r2SCAN ΔSCF on r2SCAN+rVV10 geometries run on bare Ir(111), surface Ir atom (bonded to H and 9 Ir; level with the adsorbate-free surface's top heavy atom; one of 3 alike) beside the adsorbed product of the step SiHMe3 → SiMe3* + H*, coverage 0.98 per nm² (remark: its lab check passed, but had no case like this; the product may have lower forms) finished: Ir 4f7/2 core-level binding energy (CLBE, Fermi-level reference, aligned to one measured peak) = 60.32 eV, iridium 4f7/2 core-electron binding energy shift (ΔCEBE) from the same level in the substrate = -0.49 eV, ΔBE_initial(Ir 4f7/2) vs. substrate peak = -0.49 eV, ΔBE_final(Ir 4f7/2) vs. substrate peak = 0.00 eV